Q: What does r²SCAN give for V2MoN3 (11-21) (No. 189)?
A: The surface energy is 2.74 J/m².

Q: What does r²SCAN give for GdIr3O6 (001) (No. 12)?
A: The surface energy is 1.25 J/m².